Computed values

PbFAt, Ag_Pb center in a sheet, sublattice concentration 1/8 | HSE06 (remark: doubtful) | work function 5.98 eV
VPt3Zn2, (110) film, about 8 Å thick ({110} on the underlying tetragonal axes), with Au for the outermost Pt | GGA-PBEsol | calculated band gap 0.00 eV
Sr3InO (Pm-3m) | r²SCAN | density of states within about 0.4 eV of the Fermi level 0.626 states/eV per atom
Tl2SeBr6 (I4/m), (101) face, 5.9 Å thick layer | LDA (remark: doubtful: it includes the strain energy of another functional's geometry) | surface energy 0.09 J/m2
Ag5Sn (Cmmm), (100) face, 8.4 Å thick layer | r²SCAN | work function 4.25 eV
BaCaPt2Ga2 (P-3m1), (11-20) face, 4.4 Å thick layer | GGA-PBEsol | surface energy 0.77 J/m2
Mg2STe (R3m), neutral V_Mg center (next to 3 S and 1 Te), vs. pure elements, 64 atoms/cell | vdW-DF-cx (remark: doubtful: it includes the strain energy of another functional's geometry) | defect formation energy 4.13 eV
C14 Laves phase Na2Ba (P63/mmc), W substituting for Na (site 1 of 2), 1 in 24 | optB88-vdW (remark: doubtful: it includes the strain energy of another functional's geometry) | substitution energy 5.31 eV